* CH$_3$CH(CH$_3$)O* → CH$_3$C(CH$_3$)O* + H* on the Al-terminated Al$_3$Ti(110) surface: optB88-vdW//rev-vdW-DF2 (remark: the same calculation in rev-vdW-DF2 missed its lab check) activation barrier from the adsorbed reactant 1.67 eV
* (110)-oriented SrTiO$_3$/LaAlO$_3$ perovskite superlattice, 3 and 1 cation planes in turn, stress-free, space group Pmma, pseudocubic axes a ≤ b, single domain at 0 K and fixed strain: r2SCAN+rVV10 with PBEsol's Born charges and ε∞ (remark: this method missed its lab check; omits the quantum motion that keeps real SrTiO3 non-polar) mean static permittivity 105, static permittivity normal to the layers 91.2, static permittivity along a 81.3, static permittivity along b 81.3, static permittivity along c 153
* diamond cubic Si (space group Fd-3m), Sb on Si's site next to interstitial C, charge +1, Cs symmetry, local vibrational mode: the highest of 3: RPBE at r2SCAN's lattice harmonic wavenumber (64-site cell, one k-point) 992 cm-1
* the gas-phase reaction GeH3(OSiMe3) → GeH2 + SiMe3(OH): ωB97M(2)//PBE0-D3(BJ) (remark: not checked against measurements) reaction enthalpy at 298 K 187.5 kJ/mol
* dissociation of adsorbed MoO$_2$F into adsorbed MoO$_2$ and F on C-precovered Mo(110) (7.1 C atoms per nm²), slab cell with a surface area of 1.12 nm²: RPBE//rev-vdW-DF2 (remark: the surface itself rearranges; the layer has a lower arrangement that the search missed; the barrier may be too high, as the path starts above the reactants' lowest state; the search may have missed a lower arrangement of the layer; may include a further rebuilding of the surface; DFT didn't follow the whole path) activation barrier from the adsorbed reactant 0.92 eV
* initially bare CoSi2(111), ending in a Si-Co-Si trilayer, after adsorbing 24.6 F per nm², removal of one surface atom as CoF3(g), 1.10 nm² slab cell: RPBE//r2SCAN+rVV10 (remark: not checked against measurements; a rebuilt layer, which a real surface needn't reach; an upper bound) removal energy (at the easiest site found, with any ligands taken from the surface) 5.93 eV
* Si-terminated fluorite CoSi2(111) / 4 atomic planes of bcc Mo(110) / Si-terminated fluorite CoSi2(111) junction, lowest layer named first, shared in-plane supercell holding 8:15:8 surface cells, peak strain 3%, angle between close-packed rows across the lower interface 5°, across the upper 5°, metal on both sides oriented alike: PBEsol (remark: the same calculation in r2SCAN missed its lab check; an idealized interface) work of adhesion (between the Mo and the upper CoSi2) 3.85 J/m²
* a shorted capacitor of polar (Pca21) HfO2 (001) between Mo(110) electrodes, 8 cation planes thick, bcc Mo strained to fit the film, abrupt single-domain model, polarization counted from cubic fluorite: PBEsol with a finer k-mesh on r2SCAN+rVV10 geometries (remark: the same calculation in HSE06 missed its lab check) electron barrier (interface that the polarization points away from) 1.75 eV, electron barrier (interface that the polarization points toward) 1.98 eV, hole barrier (interface that the polarization points away from) 2.65 eV, hole barrier (interface that the polarization points toward) 2.42 eV
* a free-standing (110) film of 10 cation layers cut from zinc blende (F-43m) AlN, indexed on a 4.4 × 4.4 × 4.4 Å cell, 2×2 cell, with 3 HF taken up on each face per 54 Å² cell: r2SCAN+rVV10 (remark: not checked against measurements) surface energy (mean of both faces, relative to the crystal and free HF at 0 K) -0.36 J/m2, energy relative to the bulk wurtzite (P63mc) phase and free HF at 0 K -13.1 meV per cation, energy of the crystal that it was cut from relative to the bulk wurtzite (P63mc) phase 47.6 meV per cation, energy change from the bare film (per HF taken up, negative if favorable) -3.483 eV
* the reaction acac* + HCOOH* → Hacac* + HCOO* on Ru(10-11), Hacac: acetylacetone (enol), acac: acetylacetonate: rev-vdW-DF2 O-H distance in the transition state (breaking bond) 1.22 Å, O-H distance in the transition state (forming bond) 1.20 Å, magnitude of the transition state's imaginary frequency (rigid slab) 566 cm-1, net Bader charge on the adsorbate in the transition state -1.21 e, zero-point correction to the forward barrier -0.08 eV
* cubic GaAs, Ni on the Ga site, N↑ − N↓ equivalent to 3 μB at q = 0 and 2 μB at q = -1: r2SCAN (remark: from an extrapolated curve; such barriers missed their lab check, and real ones can be far lower) classical capture barrier from the configuration-coordinate curves (electron capture at charge 0) 0.64 eV
* L1_2 Al$_3$Sc(111)/N/L1_2 Al$_3$Sc(111) junction with 11.5 N atoms/nm², stacking from bottom to top, close-packed rows parallel, leads aligned: LAK + Landauer transport (remark: the same calculation in r2SCAN missed its lab check on sharp joins of pure metals; an idealized interface) specific resistance 3.17 fΩ m², mean electron reflection probability 63.1 %, Landauer conductance per area 0.1990 ×10¹⁵ S/m²
* HfO$_2$ (polar orthorhombic, Pca2_1) co-doped with Al on 12.5% and Ce on 6.25% of cation sites, with charge-compensating vacancies on 3.12% of the O sublattice, zero stress, single Hf$_{26}$Al$_4$Ce$_2$O$_{62}$ SQS, single domain, axis 1 ∥ long axis, axis 3 ∥ P (fluorite reference): r2SCAN+rVV10 (remark: not checked against measurements) elastic constant C44 79 GPa, elastic constant C55 44 GPa, elastic constant C66 90 GPa
* amorphous SiO$_2$ with a surface OH density of 4.1 nm⁻², band of the Si-O stretch of OH bonded to Si (mixed with the motion of the slab's own bonds; the higher in wavenumber of 2 such; 2 modes per cell) at the reacting site after the step O-H* + Hf(NEtMe)4 → O-Hf(NEtMe)3* + HNEtMe, 1.5 nm² per periodic cell: r2SCAN+rVV10 (remark: such values missed their lab check in r2SCAN+rVV10; one small patch, and a learned potential made the glass; the product may have lower forms) harmonic wavenumber of the band's lowest mode 971 cm-1, harmonic wavenumber of the band's highest mode 993 cm-1
* aqueous oxidation of the Si-Si bond of SiH2(OH)-SiH2CH3 (a cluster model of carbon-doped silicon) by peracetic acid, extra explicit H2O: 3, etchant: 1 mol/L, reaction type: multistep oxidation: ωB97M-V/SMD//B3LYP-D4 (remark: this method missed its lab check; the change with temperature is unreliable) Gibbs energy barrier at 80 °C (largest rise from the reactants or any minimum reached first) 84.3 kJ/mol, log10 of the Eyring rate per bond in s⁻¹ (80 °C, 1 mol/L of etchant) 0.4
* β-Ga$_2$O$_3$ (C2/m) with 8.33% Mo occupancy of the Ga sublattice (N_Mo = 3.2×10²¹ cm⁻³), charge-neutral periodic doping, site bonded to 6 oxygen atoms, cell fixed to the undoped r2SCAN lattice, no spin-orbit interaction: TASK on r2SCAN geometries (remark: not checked against measurements) shift of the valence band edge on doping (aligned at the host's cores) -0.077 eV, spectral weight kept by the valence band edge 96 %, share of the valence band edge on Mo 0.3 %, spin splitting of the valence band edge (minority minus majority) 0.026 eV, shift of the conduction band edge on doping (aligned at the host's cores) 0.238 eV, spectral weight kept by the conduction band edge 93 %